Simulation summary

Compound & Space group & Case & Method & Remark & Result \\
\hline
NiSi & Pnma & 0.2 at.% excess Ni & r²SCAN + transition-state theory with r²SCAN vibrations & this method missed its lab check on diffusion in compounds; a lower path may exist & Arrhenius activation energy of the b-axis net-transport diffusion coefficient (not the tracer one) of Si at 300 °C 1.39 eV; lg D of Si parallel to b at 100 °C, mass-transport diffusivity rather than tracer diffusivity, D in cm² s⁻¹ -22.7; lg D of Si parallel to b at 300 °C, mass-transport diffusivity rather than tracer diffusivity, D in cm² s⁻¹ -16.4; lg D of Si parallel to b at 400 °C, mass-transport diffusivity rather than tracer diffusivity, D in cm² s⁻¹ -14.6; pre-exponential factor of the net-transport (non-tracer) diffusion coefficient of Si along the b axis 6e-05 cm²/s; ΔV* for Si diffusion ∥ b (net transport, not tracer) 0.73 atomic volumes \\
SiO$_{2}$ (amorphous, 4.1 surface OH per nm²) & - & Cl atom (in BCl2; bonded to B; one of 2 alike) of the adsorbed product of the step O-H* + BCl3 → O-BCl2* + HCl, surface coverage 0.69 nm⁻² & r²SCAN+rVV10 & one small patch, and a learned potential made the glass; the surface is metastable, as it has a lower form; the product may have lower forms & r(Cl-B) 1.74 Å; vertical position with respect to the top non-H surface atom prior to adsorption 1.9 Å \\
Sc-doped layered hexagonal GaN (41.7% of cation sites, layers held flat) & - & epitaxial constraint: wurtzite-phase (0001), biaxial strain -1%, single quasirandom configuration, Ga$_{28}$Sc$_{20}$N$_{48}$ & DFT-LDA & not checked against measurements & unit-cell parameter a 3.270 Å; lattice parameter c 4.771 Å \\
wurtzite AlN & - & vacancy–Si complex (V$_{\mathrm{Al}}$–Si$_{\mathrm{Al}}$), energetically preferred configuration in each charge state & hybrid DFT (HSE06) & not checked against measurements & ε(0/-1) − E$_{VBM}$ at ΔV/V = -1.5% (hydrostatic) 2.017 eV; ε(0/-1) − E$_{VBM}$ at ΔV/V = +1.5% (hydrostatic) 1.995 eV; (0/-1) charge transition level above the VBM at -2% biaxial strain in the (001) plane 2.226 eV; (0/-1) charge transition level above the VBM at +2% biaxial strain in the (001) plane 1.752 eV; (0/-1) charge transition level above the VBM at -1% strain under uniaxial stress along [100], most favorable defect orientation 2.044 eV; (0/-1) charge transition level above the VBM at +1% strain under uniaxial stress along [100], most favorable defect orientation 1.965 eV \\
a Si dangling bond (backed by three C) near the interface of Al2O3 on 4H-SiC(0001) & - & 0.9 Å into the 4H-SiC from interface 1, the Si face, (0001), of 4H-SiC against Al2O3, total charge +1, reaction: Si-H + H on an anion → bare Si + H2 & HISS & one path at one site in one model; the end was held apart, and is no minimum; the H2 is bound to the site; the same calculation in HSE06 missed its lab check & energy of the final state relative to the neutral dangling bond alone, H2 in the gas and a hole at the valence edge of 4H-SiC -1.83 eV \\
Mg2Rh & I4/mmm & - & TASK & not checked against measurements & specific Sharvin conductance, (001) plane 0.643 ×10¹⁵ S/m²; specific Sharvin conductance, (100) plane 0.569 ×10¹⁵ S/m²; specific Sharvin conductance, (110) plane 0.507 ×10¹⁵ S/m²; specific Sharvin conductance, (101) plane 0.563 ×10¹⁵ S/m²; specific Sharvin conductance, (111) plane 0.526 ×10¹⁵ S/m²; average Sharvin conductance per unit area over all plane orientations 0.579 ×10¹⁵ S/m² \\
amorphous multicomponent oxide with In, Ga and Zn cations in a mole ratio of 1:4:1 & - & Zn atom (bonded to 4 O at 1.88 to 1.96 Å), quenched structure 1, no defects & r²SCAN with semicore states & such values missed their lab check; a learned potential made the glass & C_Q(⁶⁷Zn) 14.0 MHz \\
amorphous multicomponent oxide with In, Ga and Zn cations in a mole ratio of 3:1:2 & - & O atom (neighbours Zn at 1.97 Å (which has 4 O), Zn at 2.02 Å (4 O), In at 2.08 Å (5 O), Zn at 2.10 Å (5 O); 2.47 Å from the defect) at an O vacancy (charge +2; the missing O was bonded to 2 In and 2 Zn; nearest metals Zn at 2.1 Å, In at 2.4 Å, In at 2.5 Å, Zn at 2.5 Å and In at 3.2 Å), smeared by 1 eV, energy axis anchored to the peak position measured for ZnO & r²SCAN with a full core hole & such values missed their lab check; a learned potential made the glass & O K-edge XANES onset energy at σ = 0.25 Mb 531.52 eV; centre of gravity of the oxygen K-edge X-ray absorption spectrum over 528–548 eV 538.73 eV; O K-edge NEXAFS peak position (1st of 3) 533.9 eV; energy of the 2nd of 3 peaks in the O K-edge XANES 538.2 eV; O K-edge photoabsorption peak location (no. 3 of 3) 544.6 eV \\
exchange reaction HF + [VO$_{2}$(OH)$_{2}$]⁻ ⇌ H$_{2}$O + [VO$_{2}$F(OH)]⁻ in aq. solution & - & - & LC-ωPBE-D3(BJ)/SMD//B3LYP-D4 with no outer waters & not checked against measurements, and ωB97M-V/SMD's mean absolute error on binding constants is 8.1 log units & log K at 25 °C 8.6 \\
F at the asymmetric 52.2° grain boundary (3 -4 0)/(2 -11 10) (Σ75) in fcc Cu & - & lowest arrangement found, 8.34 solute atoms per nm² & RPBE & not checked against measurements; the solute changed the boundary's structure & mean E$_{seg}$ per solute from the lowest-energy site in bulk Cu, negative if bound -1.39 eV \\
diamond-cubic Ge & Fd-3m, cubic & P–Al complex (P$_{\mathrm{Ge}}$–Al$_{\mathrm{Ge}}$), expt. lattice, Q = 0 & DFT (r2SCAN) & - & mean QTAIM charge q(Ge) of 3 atoms 3.0 Å from the centre of the defect 0.16 e; mean QTAIM charge q(Ge) of 3 atoms 3.1 Å from the centre of the defect -0.48 e; mean QTAIM charge q(Ge) of 5 atoms 4.1 Å from the centre of the defect 0.00 e; mean QTAIM charge q(Ge) of 3 atoms 5.0 Å from the centre of the defect 0.00 e \\
monoclinic HfO$_{2}$ & P2$_{1}$/c, monoclinic & H–Sr complex (H$_{\mathrm{i}}$–Sr$_{\mathrm{Hf}}$), charge -1, C1 symmetry, atom: the defect's H, with 1 O, 1 Hf and 1 Sr as neighbours & DFT (r2SCAN) & - & on-site IFC along the stiffest principal axis (rest of the lattice fixed) 45.6 eV/Å²; middle eigenvalue of the on-site force-constant matrix with all other atoms held fixed 2.67 eV/Å²; on-site force constant along the softest direction (all other atoms fixed) 1.53 eV/Å²; E$_{ZP}$(H) − E$_{ZP}$(D) in the harmonic approximation 88 meV \\
isolated system of one neutral cobalt atom and one neutral tin atom & - & pair energy minus the sum of the isolated-atom energies, lowest state found & scalar-relativistic LDA & not checked against measurements & E$_{int}$ at R = 2.2 Å -3.662 eV \\
the aqueous cleavage of the Al-O bond of Al(OH)2(H2O)-OAl(OH)2(H2O) (a cluster model of Al2O3) by HCl & - & 3 further explicit waters, etchant at 1 mol/L, its parts already together, a path on which the metal first binds the new group & PBE0-D3(BJ)/SMD//B3LYP-D4 & this method missed its lab check; the metal has fewer neighbors than in many solids, so may react far more easily than its film; the metal may hold too few waters; ωB97M-V's barriers on metals are below measured ones; forms with a further bridge, which can be much lower, were left out & ΔG‡ at 25 °C (maximum rise in G from the reactants or any prior minimum) 56.8 kJ mol⁻¹; per-bond log10 TST rate (rate in s⁻¹) for 1 M preassociated etchant at T = 25 °C 2.8 \\
H_i defect in amorphous In-Zn oxide, cation ratio In:Zn = 5:1 & - & 174-atom model no. 5, E$_{F}$ = E$_{CBM}$, chemical potential from ½H$_{2}$ & HISS & a learned potential made the glass; the activation energy is too high, to judge by measurements & combined formation (lowest) and long-range migration energy, E$_{f}$ + E$_{b}$, in the +1 charge state 0.10 eV \\
p(2×2) asymmetric-dimer reconstruction of clean Si(100) & - & surface Si atom (bonded to 3 Si, and to O of the adsorbate; 0.3 Å below the adsorbate-free surface's top heavy atom) beside intact adsorbed Co(CO)3(NO), surface coverage 0.85 nm⁻² & HSE06 ΔSCF on r²SCAN+rVV10 geometries & its lab check passed, but had no case like this & E$_{B}$(Si 2p3/2) (adsorbate-free surface E$_{vac}$ = 0, calibrated to one experimental line) 105.06 eV; Si 2p3/2 binding energy shift relative to the substrate peak 0.77 eV \\
wz-ZnO:Li,In with 4.17% Li and 4.17% In as percentages of all cation sites & - & cell relaxed to zero stress, single Zn$_{44}$Li$_{2}$In$_{2}$O$_{48}$ SQS, all units switched together via the layered hexagonal phase & DFT (r2SCAN) & the same calculation in r2SCAN+rVV10 missed its lab check; real films switch at far lower fields & intrinsic coercive field from max. dE/dP along the path, forward switching 15.8 MV/cm; intrinsic switching field from the maximum slope of the energy path, backward 15.4 MV/cm \\
gaseous GeI3 & - & name: triiodogermyl radical & PBE0-D3(BJ)//ωB97X-D3(BJ) & not checked against measurements; probably a little low, as the bonds to iodine come out too short & vertical electron affinity (VEA) 2.91 eV; anion VDE 3.91 eV \\
isolated system of one neutral molybdenum atom and one neutral cadmium atom & - & pair energy minus the sum of the isolated-atom energies, lowest state found & scalar-relativistic PBE0 & not checked against measurements & E$_{int}$ at R = 1.4 Å 43.93 eV; E$_{int}$ at R = 1.5 Å 30.46 eV; E$_{int}$ at R = 1.6 Å 20.98 eV; E$_{int}$ at R = 1.8 Å 10.06 eV; E$_{int}$ at R = 2 Å 4.524 eV; E$_{int}$ at R = 2.2 Å 1.820 eV \\
C substituting for Si at the coincidence interface of tetragonal WSi2(110) with Si-terminated 3C-SiC(111) & - & solute coverage 1 atom per 0.71 nm², 4:9 coincidence cell, 0.2° rotation, SiC strained -1.7% and -2.5% & RPBE & the same calculation in r2SCAN missed its lab check; an idealized interface, with no sites tried inside the SiC; a lower, rearranged form isn't counted & free-surface minus interface segregation energy per solute atom (Rice-Wang, negative = embrittling), with the solute on the WSi$_{2}$ fracture surface -0.38 eV \\
HfO$_{2}$:Al (6.25 cat%) in the monoclinic P21/c phase with compensating V_O on 1.56% of sites & - & in-plane lattice fixed to the polar phase's (001) plane at -2% biaxial strain, most stable orientation of this phase, one Hf$_{30}$Al$_{2}$O$_{63}$ special quasirandom structure & DFT-LDA & not checked against measurements & mean static dielectric constant at fixed strain 17.0; static permittivity normal to the film at fixed strain, with its long axis along the film's normal and its twofold axis in the film's plane 14.9; one third of the trace of the optical dielectric tensor 4.92; smallest principal component of the clamped static dielectric tensor 14.2; intermediate principal component of the static permittivity tensor (clamped) 17.8; maximum principal value of the clamped static dielectric tensor (constant strain) 19.1 \\
InGaZnO$_{4}$ (amorphous, quench rate = 3 K/ps) & - & O atom (neighbours Ga at 1.88 Å (which has 4 O), Ga at 1.90 Å (4 O), In at 2.24 Å (5 O), Zn at 2.45 Å (5 O)), quenched structure 1, no defects, broadening of 1 eV, energy axis shifted so the ZnO peak matches experiment & r²SCAN with a full core hole & not checked against measurements; a learned potential made the glass & oxygen K-edge photoabsorption cross section at peak 1 of 2 1.13 Mb; σ$_{abs}$ at O K-edge peak 2 of 2 0.46 Mb \\
AlH$_{2}$(CH$_{2}$CHCH$_{2}$) adsorbed on NiAl(110) exposing both Al and Ni atoms & - & - & RPBE//rev-vdW-DF2 & the same calculation in rev-vdW-DF2 missed its lab check on binding energies & harmonic Gibbs free energy of adsorption at 10 Pa and 200 °C 0.06 eV; harmonic Gibbs free energy of adsorption at 10 Pa and 300 °C 0.34 eV; harmonic Gibbs free energy of adsorption at 10 Pa and 400 °C 0.60 eV \\
dissociative electron attachment to gas-phase PClBr$_{2}$ yielding Cl⁻ and PBr$_{2}$ & - & - & CCSD(T)//ωB97X-D3(BJ) & not checked against measurements & thermochemical onset at 0 K -0.37 eV \\
m-ZrO$_{2}$ & - & H in an interstitial position, charge 0, spin 1/2, about C1 symmetry, nucleus: Zr with 7 O at 2.13 to 2.26 Å and 1 H at 2.36 Å, with the most spin & DD-PBE0 on HSE06 geometries & not checked against measurements; this charge is never the stable one & ⁹¹Zr nuclear quadrupole coupling constant (NQCC) -13.4 MHz \\
ZnO (P63mc) at a doping level of 2.6×10²¹ cm⁻³ (6.25% substitution of Zn by B) & - & neutral dopants in a periodic supercell, undoped r2SCAN lattice parameters, without SOC & TASK on r²SCAN geometries & not checked against measurements & electron–dopant coupling strength (RMS matrix element × cell volume, Δk = 0.60 Å⁻¹, 1.05 eV from the CB edge) 92 eV Å³ \\
4H-SiC & - & Mg dopant on a Si site, 4H polytype, charge +1, spin 3/2, on the quasi-cubic site of Si, about C3v symmetry, nucleus: Mg with 4 C at 2.11 to 2.16 Å, part of the defect, 2.11 Å from the atom with the most spin & r²SCAN on HSE06 geometries & - & ²⁵Mg quadrupolar coupling constant C$_{Q}$ 2.73 MHz; integrated spin magnetization in the atom's Voronoi volume 0.139 electrons \\
organosilicate glass (SiCOH) with two methyl groups to three Si (modelled as Si27C18O45H54) & - & reaction Si-O + CH3OH → Si-OCH3 + H-O of one molecule with one Si-O bond, at one 1.63 Å bond picked for a low transition state, with the attacked Si bonded to 4 O, and the leaving O to 2 Si at an angle of 134° to the bond & rev-vdW-DF2 on r²SCAN+rVV10 geometries & barely checked against measurements; the glass is a bond-switching model; probably about 0.2 eV too low, to judge by coupled cluster on molecules & TS energy (relative to the isolated molecule and bare glass) 0.77 eV; reaction barrier measured from the molecule's most stable state beside the bond 1.24 eV \\
Al(N(CH$_{3}$)$_{2}$)2F* on Al-terminated Al$_{3}$Ti(110) & - & - & optB88-vdW//rev-vdW-DF2 & the same calculation in rev-vdW-DF2 missed its lab check on binding energies & harmonic Gibbs free energy of adsorption at 10 Pa and 200 °C -1.28 eV; harmonic Gibbs free energy of adsorption at 10 Pa and 300 °C -0.96 eV; harmonic Gibbs free energy of adsorption at 10 Pa and 400 °C -0.64 eV \\
zinc blende Al0.75Sc0.25N with La on 8.33% of the cation sites & - & stress-free, one quasi-random Al32Sc12La4N48 cell & DFT (PBEsol) & not checked against measurements & unit-cell parameter a 4.584 Å \\
sublimation 1/2 Zn2(C5H15N2Si)2(Et)2(s) → ZnC7H20N2Si(g) (C5H15N2Si has SMILES CN(C)[N-][Si](C)(C)C) & - & molecular crystal, space group P-1, 1 formula unit per primitive cell, an ordered model of a disordered crystal & r²SCAN-D4//rev-vdW-DF2 & the same calculation in rev-vdW-DF2 missed its lab check on differences between like compounds & static energy of sublimation ΔE$_{sub}$, phonons and molecular vibrations excluded 108.2 kJ mol⁻¹; enthalpy of sublimation at 298 K, estimated as the static sublimation energy minus 2RT 103.2 kJ mol⁻¹ \\
coincidence interface of Ru(0001) with Ti-terminated TiN(111) & - & lattices matched 16:13 by surface cells, in-plane rotation 13.9°, TiN lattice strained to fit by 0.3% and 0.3% & DFT (r2SCAN) & not checked against measurements; an idealized interface & work of separation for cleavage within the Ru, with its interfacial layer left attached 4.95 J/m2 \\